Computed values

Task: estimate the r2SCAN meta-GGA result for Pt substituting for Pd in Ca3Pd4Al4 [I-42m] (1 in 12).
Answer: density of states within about 0.4 eV of the Fermi level 0.456 states/eV per atom

Task: estimate the HSE06+D3(BJ) result for neutral interstitial Ta in TaNb₂MoS₈ [Cm, No. 8] (24-atom cell) (remark: doubtful: the cells may differ in a second way, such as a distortion that only some of them made, so their differences needn't come from the stated change).
Answer: density of states within about 0.4 eV of the Fermi level 0.283 states/eV per atom

Task: estimate the r2SCAN meta-GGA result for La₂Pd₃ZnSn₄ [C222, No. 21].
Answer: density of states within about 0.4 eV of the Fermi level 0.414 states/eV per atom

Q: What does HSE03 give for Au₅Ag [P4/mmm, No. 123]?
A: The density of states within about 0.4 eV of the Fermi level is 0.252 states/eV per atom.

Q: What does MS-B86bl give for SrMgPd₂Ga [I4̄m2, No. 119]?
A: The density of states within about 0.4 eV of the Fermi level is 0.444 states/eV per atom.

Q: What does GFN1-xTB (tight binding) give for Ru substituting for Nb in Nb3S4 [P63/m] (1 in 12)?
A: The density of states within about 0.4 eV of the Fermi level is 0.820 states/eV per atom.

Task: estimate the rev-vdW-DF2 result for a N atom occupying a S lattice site (site 4 of 4) in Ta₂CuS₄ [P3m1, No. 156] (1 in 16).
Answer: density of states within about 0.4 eV of the Fermi level 0.416 states/eV per atom

Q: What does rev-vdW-DF2 give for NbVRh₂In [I4mm, No. 107] (remark: doubtful: the average over energy may be far from the value at the Fermi level itself, and can even change the other way)?
A: The density of states within about 0.4 eV of the Fermi level is 0.841 states/eV per atom.

Task: estimate the HSE06 hybrid DFT result for neutral antisite Co on the Mo sublattice in MoCo₅PtAl [Amm2, No. 38] (32-atom cell).
Answer: density of states within about 0.4 eV of the Fermi level 0.364 states/eV per atom, spin polarisation near the Fermi level -5.67 %, net spin moment of the cell 35.87 μB and largest spin moment on one atom 2.162 μB

Task: estimate the PBEsol+SOC result for O substituting for F in HfTiF6 [Fm-3m] (16.7% O).
Answer: density of states within about 0.4 eV of the Fermi level 0.304 states/eV per atom, net spin moment of the cell 0.999 μB, largest spin moment on one atom 0.855 μB and largest orbital moment on one atom, in size 0.053 μB

Task: estimate the GAM result for La₂Ir₃CoSi₄ [P4̄m2, No. 115].
Answer: density of states within about 0.4 eV of the Fermi level 0.537 states/eV per atom

Q: What does r2SCAN meta-GGA give for a neutral Ni vacancy (next to 4 Ni and 8 Pt) in Fe2Pt5Ni5 [C2/m] (36-atom cell)?
A: The density of states within about 0.4 eV of the Fermi level is 0.809 states/eV per atom, the spin polarisation near the Fermi level is -56.31 %, the net spin moment of the cell is 36.42 μB and the largest spin moment on one atom is 3.373 μB.

Q: What does HSE06 hybrid DFT give for neutral antisite Ti on the Al sublattice in D019 titanium trialuminide (48-atom cell)?
A: The density of states within about 0.4 eV of the Fermi level is 0.389 states/eV per atom.

Task: estimate the DFT (PBEsol) result for O substituting for C in AlNbCN [P3m1] (1 in 9).
Answer: density of states within about 0.4 eV of the Fermi level 0.413 states/eV per atom

Q: What does HSE06 hybrid DFT give for In3Se4 [Fd-3m]?
A: The density of states within about 0.4 eV of the Fermi level is 0.290 states/eV per atom.

Q: What does GAM give for a Sc atom occupying a Ti lattice site in TiRuPtAl [P4mm, No. 99] (1 in 8)?
A: The density of states within about 0.4 eV of the Fermi level is 0.561 states/eV per atom.